Simulation summary

B₂C₂Sr [I4/mcm], start: HSE06 by G0W0 from HSE06 => lowest direct HSE06+G0W0 bandgap 1.71 eV, Eg^dir − Eg (HSE06+G0W0) 0.64 eV